Crystal; Symmetry; Case; Method; Result
NbC2; P6/mmm; -; r²SCAN+D3(BJ); volume 9 Å³/atom
CsCl-type MgPd; No. 221; +1% biaxial strain in the (001) plane; MS2; "density of states within about 0.2 eV of the Fermi level 0.358 states/eV per atom; mean in-plane stress, positive in tension -1.818 GPa"
Zn2STe; No. 115; +3.6% biaxial strain in the (001) plane; PBEsol; "elastic constant C13 44.29 GPa; elastic constant C33 65.88 GPa; elastic constant C44 36.45 GPa; energy relative to the unstrained cell 12.79 meV/atom; mean in-plane stress, positive in tension 2.537 GPa; Poisson's ratio (Hill average) 0.288"
hexagonal close-packed lanthanum; -; -; PBE; density of states within about 0.2 eV of the Fermi level 1.842 states/eV per atom